First-principles data

Formula, Symmetry, Case, Functional, Remark, A_iso(²⁹Si) [MHz], Anisotropic ²⁹Si hyperfine constant b (A∥ = a + 2b) [MHz]
diamond cubic Si, -, "complex formed by Au at a substitutional site and H in an interstitial position, charge -1, spin 1/2, about C1 symmetry, nucleus: Si with 3 Si at 2.32 to 2.35 Å, 1 Au at 2.45 Å and 1 H at 2.62 Å, with the most spin", PBEsol on HSE06 geometries, the isotropic part lacks core polarization, -74.6, -20.4
4H-SiC, P6_3mc, "complex formed by H in an interstitial position and N in an interstitial position, 4H polytype, charge +1, spin 1/2, about Cs symmetry, nucleus: Si with 4 C at 1.84 to 1.88 Å, 2.65 Å from the atom with the most spin, mean of 2 alike", PBEsol on HSE06 geometries, the isotropic part lacks core polarization, -40.6, -11.1
β-Si3N4, -, "Ta in an interstitial position, charge -2, spin 1/2, about C1 symmetry, nucleus: Si with 4 N at 1.73 to 1.76 Å, 3.51 Å from the atom with the most spin", r2SCAN on HSE06 geometries, "a lower, rearranged state exists; the isotropic part lacks core polarization", -9.40, -0.28